DFT-r2SCAN predicts that LaBiO3 (C2/c) has a K_0 of 50 GPa. DFT-r2SCAN predicts that Sr4AgAuN2 (Amm2) has a K_0 of 48 GPa. DFT-r2SCAN predicts that MgFe6As4 (magnesium iron arsenide) (P-6m2) has a K_0 of 98 GPa. DFT-r2SCAN gives intermetallic MnPd8Al2 (C2/m) a K_0 of 165 GPa. r²SCAN+U gives Gd5Mo2O12 (gadolinium molybdenum oxide) (P1) a K_0 of 153 GPa. r²SCAN+rVV10 predicts that InGaSe3 (indium gallium selenide) (Cc) has a K_0 of 34 GPa. DFT-r2SCAN gives Pd5ZnP (palladium zinc phosphide) (P4/mmm) a K_0 of 175 GPa. DFT-r2SCAN gives intermetallic CaMgRhIn3 (Pmma) a K_0 of 63 GPa. r²SCAN+rVV10 predicts that ordered Mg0.5Hg0.5Se (P3m1) has a K_0 of 51 GPa. DFT-r2SCAN gives MgNiGa (Imma) a K_0 of 111 GPa. r²SCAN+rVV10 predicts that Cs3PaTe4 (cesium protactinium telluride) (Cmmm) has a K_0 of 20 GPa. r²SCAN+rVV10 gives C28H26Si2 (P-1) a K_0 of 10 GPa. DFT-r2SCAN predicts that Hf6PtSb2 (P-62m) has a K_0 of 137 GPa. DFT-r2SCAN gives Ga2Ti5N3 (gallium titanium nitride) (R-3m) a K_0 of 185 GPa. r²SCAN+U predicts that Zn3Ni2Mn4O12 (C2/c) has a K_0 of 183 GPa. DFT-r2SCAN gives hexagonal NiCoP a K_0 of 237 GPa. r²SCAN+rVV10 gives C18H32Cl2CoN12O4 (P-1) a K_0 of 14 GPa. DFT-r2SCAN predicts that Ru4ZnSi3 (P4/mmm) has a K_0 of 264 GPa. DFT-r2SCAN gives Ta5FeRu4 (P4/mmm) a K_0 of 250 GPa. DFT-r2SCAN gives Na6Cu9P8O32 (P-1) a K_0 of 67 GPa. DFT-r2SCAN predicts that Y3ScAs4 (yttrium scandium arsenide) (Cmmm) has a K_0 of 83 GPa. DFT-r2SCAN predicts that intermetallic Zr2PdZn3 (Fmmm) has a K_0 of 119 GPa. DFT-r2SCAN predicts that intermetallic La3Au4In2 (C2/m) has a K_0 of 76 GPa. DFT-r2SCAN gives intermetallic Sc4Co2NiGa (R-3m) a K_0 of 98 GPa. DFT-r2SCAN gives ScKH2As2O8 (C2/c) a K_0 of 48 GPa. DFT-r2SCAN predicts that Ba6Au3O (barium gold oxide) (Cmc21) has a K_0 of 23 GPa. r²SCAN+rVV10 gives La6As3PSe2 (C2/m) a K_0 of 75 GPa. DFT-r2SCAN predicts that narsarsukite (TiNa2Si4O11) has a K_0 of 65 GPa. Measurements on Mo2C (phase not stated) find a bulk modulus of 307 GPa. DFT-r2SCAN gives Mo2C (molybdenum carbide) (Pnnm) a K_0 of 307 GPa. DFT-r2SCAN gives intermetallic WMn2Ni9 (P4/mmm) a K_0 of 208 GPa. DFT-r2SCAN gives intermetallic HoCo3Ga2 (P6/mmm) a K_0 of 135 GPa. DFT-r2SCAN gives Y6As5Se (C2/m) a K_0 of 82 GPa.